Simulation summary

Calculations on a neutral Zn vacancy (next to 4 Te) in Zn5SSe2Te2 (Cm) (30-atom cell) with GGA-PBEsol yield a theoretical gap between filled and empty levels of 0.000 eV.
Calculations on S substituting for P in a sheet of AgBiPCl (under +1% of biaxial strain in its plane, 11.1% S) with WC yield a theoretical gap between filled and empty levels of 0.000 eV.
Calculations on a neutral Ge-on-Si antisite (site 2 of 6) in SiGe (P1) (36-atom cell) with GFN1-xTB (tight binding) yield a theoretical gap between filled and empty levels of 0.189 eV.
With GGA-PBEsol, we obtain for selenium at the tellurium position (site 3 of 3) in a sheet of ordered HfTe$_{1.5}$S$_{1.5}$ (at an equibiaxial in-plane strain of +1%, 1 of every 12 replaced) a theoretical gap between filled and empty levels of 0.000 eV.
With GGA-PBE, we obtain for gallium at the tungsten position in 2H-S$_2$W (P6$_3$/mmc, no. 194) (1-in-8 doping, with +4.5% equibiaxial strain parallel to (0001)) a theoretical gap between filled and empty levels of 0.000 eV.
Calculations on lead at the sodium position in FeNaO$_2$ (C2/m, no. 12) (on 1 of 8 sublattice sites) with GGA-PBEsol yield a theoretical gap between filled and empty levels of 0.000 eV.
Calculations on a neutral sulfur vacancy defect in PdSSe (Pca2$_1$, no. 29) (simulation box of 24 atoms) with r2SCAN+rVV10 yield a theoretical gap between filled and empty levels of 0.000 eV.
Calculations on indium at the cadmium position (next to 1 S and 3 Se) in ordered CdS$_{0.25}$Se$_{0.5}$Te$_{0.25}$ (P3m1, no. 156) (on 1 of 16 sublattice sites) with PBE+D3(BJ) yield a theoretical gap between filled and empty levels of 0.000 eV.